A carbon–silicon defect pair (CN–SiB) in boron nitride (No. 216) (charge +1, spin 1/2, about C3v symmetry, nucleus: N with 4 B at 1.56 to 1.58 Å, 2.43 Å from the atom with the most spin, mean of 3 alike) was studied in DD-PBE0 on HSE06 geometries (remark: probably depends on the cell's size), where its isotropic ¹⁴N hyperfine coupling a equals 4.53 MHz, its axial ¹⁴N hyperfine coupling b (A∥ = a + 2b) equals 4.43 MHz, its quadrupole coupling eQVzz/h of ¹⁴N equals 0.57 MHz and its net spin on the atom (in its Voronoi cell) equals 0.070 electrons.
Within r²SCAN on HSE06 geometries, an iron–tin defect pair (FeGa–SnGa) in gallium mononitride (charge +1, spin 5/2, about Cs symmetry, nucleus: N with 3 Ga at 1.95 Å and 1 Fe at 1.96 Å, 1.96 Å from the atom with the most spin, mean of 2 alike) (remark: in a test radical the isotropic part was over 25% off the all-electron value) is found to have an isotropic ¹⁴N hyperfine coupling a of 6.00 MHz and an axial ¹⁴N hyperfine coupling b (A∥ = a + 2b) of 1.03 MHz.